Formula	Symmetry	Case	Functional	Result
monoclinic Sn₅In₂	C2/m	+1% strain applied along the [100] axis	GGA-PBE	longest In–X distance (X = first-shell neighbor) 3.935 Å
orthorhombic AlGaInN₃	Cmc2₁	-	GGA-PBEsol	longest In–X distance (X = first-shell neighbor) 2.165 Å
monoclinic Ga₃In₅Te₈	C2	-0.8% equibiaxial strain in (100)	GGA-PBEsol	longest In–X distance (X = first-shell neighbor) 3.228 Å; out-of-plane strain ε⊥ for the (100) orientation 0.384 %
orthorhombic Al₂In₂AsSb₃	Pmm2	+0.8% equibiaxial strain in (100)	GGA-PBEsol	longest In–X distance (X = first-shell neighbor) 2.804 Å; out-of-plane strain ε⊥ for the (100) orientation -0.537 %